DFT results

| crystal | space group | case | functional | remark | result |
|---|---|---|---|---|---|
| ScTi2Zn6(10-10) slab | No. 191 | film 19.1 angstroms in thickness | rev-vdW-DF2 | - | density of states within about 0.2 eV of the Fermi level 0.976 states/eV per atom |
| In3GaB4As6Sb2 | No. 1 | - | PBEsol | - | energy of formation 0.17 eV/atom |
| Ti3Ir3Si2Ge | No. 174 | - | MS-PBEl | - | calculated band gap 0.00 eV |
| dititanium trisulfide | No. 148 | Sb on the S site, 1 out of 18 | LDA | doubtful: it includes the strain energy of another functional's geometry | substitution energy 2.83 eV |
| LuGaO3 | No. 167 | - | HSE06 | - | volume 10.8 Å³/atom |
| Ca2HfZr3Ir4 | C222 | - | BEEF-vdW | - | volume 22.8 Å³/atom |
| BaLaNi2As2 | P-3m1 | (11-20) surface, 8.2 Å film | r2SCAN | - | mean distance to the nearest neighbour 2.573 Å; distance between the film's outermost nuclei 6.667 Å; shortest distance between two atoms 2.287 Å |
| Zn4STe3 | P1 | neutral Te vacancy (site 2 of 3), 32-atom cell, from the pure elements | PBEsol | - | defect formation energy 3.02 eV |
| Mg2Sc2Ag3 | R-3m | (0001) surface, 14.2 Å film | rMS-RPBEl | - | density of states within about 0.2 eV of the Fermi level 0.666 states/eV per atom |
| La2MoO5 | No. 87 | Nb on the Mo site, 1 out of 4 | r2SCAN+rVV10 | doubtful: the run may have ended in a false, metastable or unconverged electronic or spin state | net spin moment of the cell 3 μB; largest spin moment on one atom 0.383 μB |
| ordered Ag3In0.5Al0.5 | No. 123 | neutral Ag vacancy defect (next to 8 Ag and 4 Al), 32 atoms/cell | PBEsol | - | density of states within about 0.4 eV of the Fermi level 0.320 states/eV per atom |
| Ni2AgAl3 | No. 156 | Cu on the Ni site (6-fold site), 1 out of 8 | HSE06 | - | density of states within about 0.4 eV of the Fermi level 0.339 states/eV per atom |
| TiCu6Al6 | No. 12 | Pb on the Al site (site 2 of 3), 1 out of 12 | PET-OMat-S (machine-learned potential) | - | substitution energy 1.88 eV |
| Ag2CuAu3I8 | No. 5 | - | r2SCAN | - | density 6.495 g/cm³; mean distance to the nearest neighbour 2.699 Å; lattice constant a 8.808 Å; lattice constant b 12.41 Å; lattice constant c 8.821 Å; β of the conventional cell 90.17 ° |
| CdHg2Te3 | Pmm2 | neutral Cd vacancy, 24-atom cell, from the pure elements | r2SCAN-L | doubtful: it includes the strain energy of another functional's geometry | defect formation energy 2.16 eV |
| Ta5Ru(110) slab | No. 123 | film 4.5 angstroms in thickness | PBEsol | - | work function 4.55 eV |
| Hf5IrNi2 | No. 69 | neutral Ni-on-Hf antisite defect (15-fold site), 32-site supercell, all Δμ = 0 relative to the elemental phases | PBEsol | - | defect formation energy 0.87 eV |
| ScInAl2N4 | No. 12 | - | r2SCAN+rVV10 | doubtful | hole mass (harmonic mean over directions) 0.571 m_e |
| RbICl(100) slab | No. 2 | film 9.1 angstroms in thickness | r2SCAN+D3(BJ)-ATM | - | surface energy 0.23 J/m2 |
| Ba2AuCuAs2(11-20) slab | No. 187 | film 8.8 angstroms in thickness | SG4 | - | calculated band gap 0.57 eV |
| CaCu9Cd2(100) slab | No. 127 | film 8.3 angstroms in thickness | PBEsol | - | density of states within about 0.2 eV of the Fermi level 0.353 states/eV per atom |
| Ti3V2C5(010) slab | No. 12 | film 8.4 angstroms in thickness | v2-sregTM | - | density of states within about 0.2 eV of the Fermi level 0.271 states/eV per atom |
| FePt2(001) slab | No. 141 | film 11.5 angstroms in thickness | PBEsol | - | net moment 1.27 μB/atom |
| D88 Zr5Si3 | - | Pb on the Si site, dopant: Pb, 8.33% | LDA | - | density of states within about 0.4 eV of the Fermi level 0.559 states/eV per atom |